First-principles data

r²SCAN+rVV10 gives the etch step (*Ge)2GeF2 + H2O(g) → (*Ge)GeF2(OH) + *GeH (H2O breaking the Ge-Ge back bond; once the site has reacted with 1 HF) on H/Ge(100)-(2×1) with H-Ge-Ge-H dimers (1.28 nm² slab model) a Ge-O distance at the transition state (a bond that the reaction forms) of 1.89 Å, a Ge-H distance at the transition state (a bond that the reaction forms) of 1.85 Å, a scissile O–H bond length in the transition structure of 1.18 Å, a scissile Ge–Ge bond length in the transition-state geometry of 3.73 Å and a lower bound for the imaginary wavenumber at the transition state of 567 cm⁻¹.